Computed values

Q: What does EAM (force field) give for Ti3Mo in P4/nmm (remark: without LO-TO splitting)?
A: The highest zone-center phonon is 279 cm-1.